Compound	Space group	Theory	Volume [Å³/atom]
LiPdF3	Immm	r2SCAN	12
Rb2CePuSe4	P2/m	r²SCAN+rVV10	32
NaNp2Br8	P-1	r²SCAN+rVV10	33
Rb2BeGeBr6	R3	r²SCAN+rVV10	33
VFeSi2	Immm	r2SCAN	12
Ca2AgAu	P21/m	r2SCAN	26
SrHgCdF6	P-31c	r2SCAN	17
LaPd2Sn2	C2/m	r2SCAN	23
Nb2Ru3Ir3	Pmmm	r2SCAN	15
BaMgCrF7	P21/c	r²SCAN+U	13
Ti3Nb3Ir2	R32	r2SCAN	16
TmCoGa5	P4/mmm	r2SCAN	17
Pd3AuAs8	R-3	r2SCAN	19
YZrGa	P4/nmm	r2SCAN	24
Fe4Rh	I4/mmm	r2SCAN	12
PuPtIn	P-62m	r2SCAN	22
La5Pd2Au5	C2/m	r2SCAN	26
LaTcRhSi2	I-4m2	r2SCAN	18
Bi2CoRuO8	Cmmm	r²SCAN+U	12
ordered Sn0.5Ge0.5I2	P2/m	r²SCAN+rVV10	38
ordered CsNpSe0.5S1.5	P3m1	r²SCAN+rVV10	31
Ti2Pd4Au3	C2/m	r2SCAN	16
Ta4Nb5Pd2	P-1	r2SCAN	17
Sc6As3SeS2	C2/m	r2SCAN	20